First-principles data

1. HfGeO$_4$ (Cmmm, orthorhombic), neutral germanium-site vacancy, periodic cell with 24 atoms: GGA-PBEsol theoretical largest spacing between adjacent energy levels near the Fermi level 2.633 eV, theoretical ε(lowest unoccupied) − ε(highest occupied) 0.000 eV
2. ordered MoS$_{1.75}$Se$_{0.25}$ (Pm, monoclinic): r2SCAN+rVV10 theoretical largest spacing between adjacent energy levels near the Fermi level 0.824 eV, theoretical ε(lowest unoccupied) − ε(highest occupied) 0.824 eV